Computed values

1. Mo2Si3C5 in R3m: HISS atomic volume 11.1 Å³ per atom
2. Ga3AlN2SbP in Cm: HSE06 atomic volume 16.8 Å³ per atom
3. In2AlAs2Sb in P3m1: MACE-MPA-0 (machine-learned potential) atomic volume 29.6 Å³ per atom
4. Hg2ZnSeTe2 in Imm2, -3.6% uniaxial strain along [100]: SOGGA11 atomic volume 33.2 Å³ per atom